Ti2MoMn3, (110) film, about 8 Å thick / PBEsol / WF: 4.69 eV
zinc-blende beryllium selenide (F-43m), Sn$_{\mathrm{Se}}$, 1/27 substitution / LDA (remark: doubtful: the moment doesn't fit the electron count, so bands are partly filled on this k-mesh) / total spin magnetic moment of the cell: 1.184 Bohr magnetons / largest single-site spin moment (m$_{max}$): 0.220 Bohr magnetons
Fe$_{3}$Co$_{4}$Ni$_{5}$ (P-4m2), Co$_{\mathrm{Ni}}^{0}$ (site 3 of 3), 48 atoms per supercell / PBEsol / mean outward displacement of first-shell atoms from the defect site: -0.002 Å / maximum change in position of a host atom: 0.014 Å
ordered Ta$_{0.5}$Nb$_{0.5}$Co$_{2}$ (P-6m2) / PBEsol / near-Fermi-level density of states (DOS, window half-width ≈ 0.4 eV): 1.447 states/eV per atom / near-E$_{F}$ spin polarization: -3.60 % / largest single-site spin moment (m$_{max}$): 0.231 Bohr magnetons
CdSbO$_{2}$Cl (P2$_{1}$/m), (110) slab, slab thickness = 6.6 Å / LDA / calculated bandgap energy: 2.47 eV
HfMoFe$_{4}$ (F-43m), Sc$_{\mathrm{Hf}}$, 1/4 substitution / PBEsol (remark: doubtful) / total spin magnetic moment of the cell: 16.42 Bohr magnetons
CdHg$_{6}$Te$_{7}$ (P1), Hg$_{\mathrm{i}}^{0}$, 28-atom cell, chemical potentials of the pure elements / PBEsol / formation enthalpy: 1.28 eV
ordered Hf$_{4}$AuSi$_{0.5}$Ge$_{0.5}$C$_{2}$ (Imm2) / LDA (VWN) / near-Fermi-level density of states (DOS, window half-width ≈ 0.4 eV): 0.455 states/eV per atom